gaseous SbF2Cl, name: chlorodifluoroantimony / ωB97X-D3(BJ) / center-to-ligand Sb-F separation: 1.893 Å / interatomic distance d(Sb-Cl): 2.308 Å / Cl–Sb–F valence angle: 96 ° / bond angle ∠(F–Sb–F): 94 °
gaseous SbFCl2⁻, doublet, anion of: dichlorofluoroantimony / ωB97X-D3(BJ) / interatomic distance d(Sb-F): 1.931 Å / center-to-ligand Sb-Cl separation: 2.572 Å / bond angle ∠(Cl–Sb–Cl): 174 ° / Cl–Sb–F valence angle: 87 °
gaseous SbF4⁺, singlet, cation of: antimony tetrafluoride / ωB97X-D3(BJ) / center-to-ligand Sb-F separation: 1.812 Å / θ_min(F–Sb–F): 109 ° / maximum bond angle θ(F-Sb-F): 110 °
gaseous SbFCl2, name: dichlorofluoroantimony / ωB97X-D3(BJ) / interatomic distance d(Sb-F): 1.898 Å / center-to-ligand Sb-Cl separation: 2.312 Å / bond angle ∠(Cl–Sb–Cl): 97 ° / Cl–Sb–F valence angle: 96 °